Computed values

According to HSE06-D3//r2SCAN+rVV10, BuPO3H2 adsorbed on Si(100)-(2×1), with one Cl on each dimer atom (coverage 0.42 per nm², intact) (remark: not checked against measurements; at best metastable, as a reacted form is lower in r2SCAN+rVV10; a bond of the surface opens) has an adsorption energy (negative if bound) of -0.88 eV.

At the r2SCAN on r2SCAN+rVV10 geometries level, a Si atom (in Cl5Si2; bonded to 3 Cl and Si) of the adsorbed product of the step O-H* + Si2Cl6 → O-Si(SiCl3)Cl2* + HCl (SiCl3 = trichlorosilyl) on (-111)-oriented monoclinic HfO2 after surface hydroxylation (2.3 × 10¹⁴ terminal and 2.3 × 10¹⁴ bridging OH groups/cm²) (θ = 0.76 nm⁻²) (remark: the product may have lower forms) shows a ground-state q_Bader(Si) of 1.95 e, a Bader charge on core-ionised Si, counting the hole's positive charge of 1.37 e and an adsorbate Bader electron gain in the core-hole state (overstates charge transfer) of 0.16.

According to PBEsol, polar orthorhombic (Pca21) Hf0.5Zr0.5O2 with Al on 6.25% of the cation sites and compensating vacancies on 1.56% of the O sites (-2% biaxially strained (001) film, disorder represented by a single Hf15Zr15Al2O63 SQS, concerted polarization flip via Pbcm as the oxygens pass between cations from one side of their plane to the other) (remark: not checked against measurements) has a switching barrier Eb of 121.7 meV per formula unit, a ΔE between final and initial polarization states, E_final − E_initial, with dopants kept on their original sites of 12.7 meV per formula unit and a Ps = ΔP/2 along the c axis of 70.2 μC/cm2.

According to HSE06 on r2SCAN+rVV10 geometries, layered hexagonal (held flat) AlN with Sc on 41.7% of the cation sites (clamped to the wurtzite phase's (0001) plane at 0% biaxial strain, one quasi-random Al28Sc20N48 cell) (remark: not checked against measurements) has a relative energy (wurtzite film = 0) of 169.1 meV per formula unit.

According to HSE06-D3(BJ)//r2SCAN+rVV10, the reaction H* + H* → H2(g) (recombinative desorption) at neighbouring atoms of two dimers in one row (Si-H and Si-H) on otherwise clean Si(001)-2×1 with one Ga atom in the nearest top site of the same kind that isn't bonded to the site (2.36 nm² surface cell) (remark: not checked against measurements; a bare dimer is flat rather than buckled in some state) has a ΔE_rxn (separated products) of 1.88 eV and a reaction energy to the adsorbed products, before desorption of 2.11 eV.

At the r2SCAN+rVV10 level, the etch step (*O)2Si(OH)2 + HCOOH(g) → (*O)Si(OCHO)(OH)2 + *OH (HCOOH breaking the Si-O back bond; once the site has reacted with 1 H2O) on α-cristobalite SiO2(101) surface with 4.9 single silanols/nm² (1.63 nm² surface cell) shows an equilibrium length of the product's new Si-O bond of 1.66 Å and an equilibrium length of the product's new O-H bond of 0.98 Å.

According to scalar-relativistic r2SCAN, a free pair of neutral zinc and ruthenium atoms (lowest-lying state found, taken as positive with the positive pole at Ru) has a dipole moment μ at an interatomic distance of 0.3 Å of -1.72 D, a dipole moment μ at an interatomic distance of 0.35 Å of -0.92 D, a dipole moment μ at an interatomic distance of 0.4 Å of 0.66 D, a dipole moment μ at an interatomic distance of 0.45 Å of 0.58 D, a dipole moment μ at an interatomic distance of 0.5 Å of 7.46 D and a dipole moment μ at an interatomic distance of 0.6 Å of 4.39 D.

According to PBE0-D3(BJ) on r2SCAN+rVV10 geometries, the reaction Ge-O + H2 → Ge-H + H-O of one molecule with one Ge-O bond in GeO2 in the amorphous state (mean value for 3 representative bonds) (remark: the same calculation in r2SCAN+rVV10 missed its lab check on reaction energies; a learned potential made the glass; reducing the cations instead may be far more favourable) has an energy of the product minus that of the free molecule plus the empty glass of 0.34 eV.

At the r2SCAN with HSE06 band edges level, substitutional iron on the gallium site in ZB GaAs (remark: spin-orbit coupling matters here, and is left out; less sure for a partly filled d or f shell; this method missed its lab check) shows a (0/-) thermodynamic transition level above the valence band edge of 0.66 eV and a (0/-) thermodynamic transition level below the conduction band edge of 0.70 eV. Measurements on GaAs (F-43m) find a defect level above the valence band of 0.52 eV (for Fe, acceptor, deep) and a defect level below the conduction band of 0.85 eV (for Fe, 218 K, acceptor, substitutional, DLOS).

At the PBEsol level, polar orthorhombic (Pca21) HfO2 with Al on 6.25% of the cation sites and compensating vacancies on 1.56% of the O sites ((001) film at +2% biaxial strain, one quasi-random Hf30Al2O63 cell, uniform polarization reversal with oxygen crossing the cation planes, through Pbcm) (remark: not checked against measurements) shows a switching barrier Eb of 175.8 meV per formula unit, a ΔE between final and initial polarization states, E_final − E_initial, with dopants kept on their original sites of 11.1 meV per formula unit and a Ps = ΔP/2 along the c axis of 74.9 μC/cm2.

According to RPBE on r2SCAN+rVV10 geometries, V/1H-MoSe2 free-standing monolayer with one Se2 double vacancy, both Se atoms of a column removed (one V atom) (remark: not checked against measurements; leaving the opening costs more) has a trans-sheet penetration energy barrier measured from the as-landed position of 1.59 eV.

According to PBEsol, random vacancies on the Al sublattice of Al5W (space group P6322) (Al-site fraction 8%, overall site fraction 6.2/100) (remark: many defects may have changed form on relaxing) has a shortest W–W distance of 4.37 Å, a shortest W–Al distance of 2.57 Å and a shortest Al–Al distance of 2.60 Å.